Calculated properties

At the HSE06 hybrid DFT level, the strontium tin oxide SrSnO$_3$ (Imma) shows a calculated bandgap energy of 3.5 eV. In experiments on SrSnO3 (Pnma), the band gap is 3.93 eV.

At the r²SCAN0 level, C7H4BrNS (P2_1, No. 4) (under 3 GPa pressure) shows a calculated bandgap energy of 4.0 eV.

According to revTPSS, ordered Ta$_{0.5}$Nb$_{0.5}$C (C2/m) has a calculated bandgap energy of 0.0 eV.

According to WC, Ni2CoAl3 (Cmmm) (on the lattice of Ru2CoAl3) has a calculated bandgap energy of 0.0 eV.